Task: estimate the DFT-HSE06 result for the In_Al defect in corundum (Al₂O₃) (charge +1, spin 1/2, about C1 symmetry, nucleus: Al with 6 O at 1.82 to 1.96 Å, 1.95 Å from the atom with the most spin) (remark: the isotropic part lacks core polarization).
Answer: smallest-magnitude principal component of A(²⁷Al) -9.23 MHz, principal ²⁷Al hyperfine coupling of second-largest magnitude -11.3 MHz and largest-magnitude principal component of A(²⁷Al) -11.5 MHz